Calculated properties

| Crystal | Space group | Method | Remark | Formation energy from the elements [eV atom⁻¹] |
|---|---|---|---|---|
| Ca5As4P4 | C2/m | PBEsol | - | -0.9 |
| YScGe2 | Pmc21 | SOGGA | doubtful: it includes the strain energy of another functional's geometry | -0.9 |
| Pd20Te7 | R-3 | r2SCAN | - | -0.3 |
| Ga3Rh4Sc | R-3m | r2SCAN+SOC | doubtful: it includes the strain energy of another functional's geometry | -0.9 |
| WPt9In2 | P4/mmm | LDA | doubtful: it includes the strain energy of another functional's geometry | -0.4 |
| InAuCuBi | P3m1 | MS-PBEl | doubtful: it includes the strain energy of another functional's geometry | -0.1 |
| Rh2Pd13 | P-1 | HSE06 | doubtful: it includes the strain energy of another functional's geometry | -0.1 |
| SnGa3Co2 | Fmm2 | PBEsol | - | -0.2 |
| MoPt3Pd3 | P63/m | PET-OMAD-S (machine-learned potential) | - | -0.2 |
| SnNi5As2 | Immm | PBEsol | - | -0.3 |
| TiSi3O8 | Immm | PBEsol | - | -2.8 |
| PtIrCaSi2 | P4/nmm | PET-OMAD-S (machine-learned potential) | - | -1.0 |
| Ni5Mn2Fe5 | C2/m | HSE06 | doubtful: it includes the strain energy of another functional's geometry | 0.1 |
| Zn2CdMg2Se5 | I-4m2 | PBEsol+D3 | doubtful: it includes the strain energy of another functional's geometry | -0.8 |
| LaCr2P2 | I4/mmm | rMS-RPBEl | doubtful: it includes the strain energy of another functional's geometry | -0.7 |
| NbTiHf5N7 | R3m | r2SCAN | - | -1.8 |